First-principles data

According to PBEsol, rhombohedral Nb<sub>4</sub>W<sub>3</sub> in R-3m has a lowest zone-centre optic mode frequency (negative when imaginary) of 127.5 cm-1.
According to r2SCAN+SOC, the (11-20) surface of TiNbMo2N4 in P-6m2 (4.3 Å film) has a surface energy per unit area of 2.75 J/m2.
At the HISS level, monoclinic Ca<sub>5</sub>As<sub>4</sub>P<sub>4</sub> in C2/m shows a computed E<sub>g</sub> of 2.02 eV.
At the r2SCAN+SOC level, an Al substitutional on In (Al<sub>In</sub>) in tetragonal Ba<sub>4</sub>ZnIn<sub>2</sub> in I4/mmm (1-in-8 replacement) (remark: doubtful: it includes the strain energy of another functional's geometry) shows a substitutional energy of 0.92 eV.
At the PBEsol level, Zn substituting for Ni in Pd4NiCuSn2 in Pmmm (1 in 4) shows an electronic DOS in a window of about ±0.4 eV centered on the Fermi energy of 0.443 states/eV per atom.
According to r2SCAN+rVV10, a two-dimensional structure of monoclinic HfTiS<sub>4</sub> in C2/m (layer count 4) has an ionization energy of 6.40 eV.
According to PBEsol, the (001) surface of ScGaO3 in C2/c (10.6 Å film) has a CBM depth below vacuum of 3.31 eV.
According to optB88-vdW, a Pd substitutional on Si (Pd<sub>Si</sub>) in chalcopyrite CdSiAs<sub>2</sub> (1-in-8 replacement) (remark: doubtful: it includes the strain energy of another functional's geometry) has a substitutional energy of 1.49 eV.
At the r2SCAN level, a neutral vacant Mn site (Vac<sub>Mn</sub>) in tetragonal Mn<sub>2</sub>FeGa in P4/mmm (periodic cell with 32 atoms) (remark: doubtful: it relaxed to a cell whose proportions differ from the given one's by over 8%) shows an electronic DOS in a window of about ±0.4 eV centered on the Fermi energy of 0.609 states/eV per atom, a spin polarization near the Fermi level of -50.72 %, a net spin magnetisation per cell of 70.97 Bohr magnetons and a largest atomic spin magnetic moment of 3.592 Bohr magnetons.
According to r2SCAN+SOC, a neutral vacant Ba site (Vac<sub>Ba</sub>) in trigonal Ba<sub>2</sub>SrAg<sub>6</sub> in P-31m (periodic cell with 27 atoms) has an electronic DOS in a window of about ±0.4 eV centered on the Fermi energy of 0.353 states/eV per atom.
According to r2SCAN, monoclinic MgCu<sub>2</sub>SiSe<sub>3</sub>Te in Cm has a computed largest gap near E<sub>F</sub> of 1.124 eV and a computed HOMO-LUMO energy gap ΔE<sub>HL</sub> of 1.124 eV.
According to r2SCAN, the (1 1 0) surface plane of orthorhombic CuMoO<sub>4</sub> in Cmcm (4.8 Å slab) has a largest atomic spin magnetic moment of 0.675 Bohr magnetons.
At the r2SCAN+rVV10 level, Sc3CoIn2 in P4/mmm shows an electronic DOS in a window of about ±0.2 eV centered on the Fermi energy of 0.301 states/eV per atom, a spin polarization near the Fermi level of 10.96 % and a largest atomic spin magnetic moment of 1.588 Bohr magnetons.
At the HSE06 level, the (101) surface of Ba4AsP in P4/mmm (8.8 Å film) shows a CBM depth below vacuum of 1.70 eV.
At the HSEsol level, hexagonal Ta<sub>2</sub>Ni<sub>3</sub>Zn in P6<sub>3</sub>/mmc shows a computed E<sub>g</sub> of 0.00 eV.
At the PBEsol+DMFT level, P substituting for S (next to 1 Cu and 3 Ti) in Cu2CoTi3S8 in R-3m (1 in 16) shows a largest persistent d-electron local moment in the paramagnet of 0.486 Bohr magnetons and a maximum short-time (τ = 0) d-shell moment of 1.465 Bohr magnetons.